Computed values

- SiO2 on Si(111), O atom (bonded to 2 Si at 1.62 to 1.63 Å with an angle of 168°; 2.2 Å from the defect's centre; 3.1 Å into the amorphous SiO2 from the interface) at an O vacancy (charge 0; 1.0 Å into the amorphous SiO2 from the interface) in a stack: PBEsol ΔSCF on HSE06 geometries (remark: atoms' shifts narrowly missed their lab check; one small model of the interface) core-level O 1s binding-energy shift (relative to the same atom without the defect) -0.24 eV, initial-state part of the O 1s shift (relative to the same atom without the defect) 0.13 eV, final-state (screening) part of the O 1s shift (relative to the same atom without the defect) -0.37 eV
- a-In-Zn-O (cation ratio In:Zn = 5:1), O atom (neighbours In at 2.01 Å (which has 6 O), In at 2.12 Å (6 O), In at 2.16 Å (5 O); 2.68 Å from the defect) at interstitial H (charge -1; as H on metal; nearest metals In at 1.8 Å, Zn at 1.9 Å, In at 2.8 Å, Zn at 2.9 Å and In at 2.9 Å): LAK ΔSCF on r2SCAN geometries (remark: not checked against measurements; a learned potential made the glass; usually not the lowest form at this charge; without the cell's charged background, about 0.2 eV higher per unit of positive charge) core-level O 1s binding-energy shift (relative to its element's mean in the defect-free film) -0.59 eV
- HfO2-covered Si(001), O atom (bonded to 3 Hf at 2.08 to 2.12 Å; 3.1 Å from the defect's centre; 2.4 Å into the amorphous HfO2 from the interface) at a Si dangling bond (backed by three Si) with added F (charge 0; 0.1 Å into the amorphous HfO2 from the interface) in a stack: r2SCAN ΔSCF on HSE06 geometries (remark: atoms' shifts narrowly missed their lab check; one small model of the interface) core-level O 1s binding-energy shift (relative to the mean line inside the amorphous HfO2 without the defect) -0.10 eV
- monoclinic HfO2(010) between Mo(110) electrodes, O atom (bonded to 4 Hf at 2.09 to 2.21 Å; 2.6 Å from the defect's centre; 4.0 Å into the monoclinic HfO2(010) from the electrode's outer plane) at interstitial O (1.5 Å outside the electrode's outer plane) in a stack: r2SCAN ΔSCF (remark: atoms' shifts narrowly missed their lab check; one small model of the interface; the shift's zero is unsure by a few tenths of an eV) core-level O 1s binding-energy shift (relative to the mean line 3 to 5.5 Å from the metal in the monoclinic HfO2(010) without the defect) 0.50 eV
- clean wurtzite ZnO(10-10), O atom (in C3H7O; bonded to C, and to 2 Zn of the surface) of the adsorbed product of the step Ti(OiPr)4 → Ti(OiPr)3* + OiPr*, 0.75 nm⁻² coverage: PBEsol ΔSCF on r2SCAN+rVV10 geometries (remark: not checked against measurements; the product may have lower forms) core-level O 1s binding-energy shift (relative to O bonded to C and Ti in gaseous Ti(OiPr)4) -0.57 eV
- amorphous In3GaZn2O8 capped with amorphous Al2O3, O atom (bonded to 3 Al at 1.78 to 1.94 Å; 2.2 Å from the defect's centre; 5.3 Å into the amorphous Al2O3 from the other interface) at an O vacancy (charge +2; 5.2 Å into the amorphous Al2O3 from the interface) in a stack: HSE06 ΔSCF (remark: atoms' shifts narrowly missed their lab check; one small model of the interface; includes a wider rearrangement of the stack) core-level O 1s binding-energy shift (relative to the mean line inside the amorphous Al2O3 without the defect) 1.15 eV
- amorphous indium gallium zinc oxide with an atomic ratio of In:Ga:Zn = 10:1:1, O atom (neighbours In at 2.13 Å (which has 5 O), In at 2.14 Å (5 O), In at 2.29 Å (5 O), In at 2.29 Å (5 O); 2.79 Å from the defect) at an O vacancy (charge +2; the missing O was bonded to 3 In and 1 Zn; nearest metals In at 2.0 Å, Zn at 2.2 Å, In at 2.2 Å, In at 2.9 Å and Zn at 3.1 Å): LAK ΔSCF on r2SCAN geometries (remark: not checked against measurements; a learned potential made the glass; includes a lasting rearrangement of the glass; without the cell's charged background, about 0.2 eV higher per unit of positive charge) core-level O 1s binding-energy shift (relative to its element's mean in the defect-free film) 0.67 eV
- a-In-Ga-O (cation ratio In:Ga = 1:1), O atom (neighbours Ga at 1.91 Å (which has 4 O), Ga at 1.97 Å (5 O), In at 2.11 Å (5 O)), pristine structure from quench run 7: HSE06 ΔSCF on r2SCAN geometries (remark: not checked against measurements; a learned potential made the glass) core-level O 1s binding-energy shift (relative to its element's mean in the defect-free film) -0.38 eV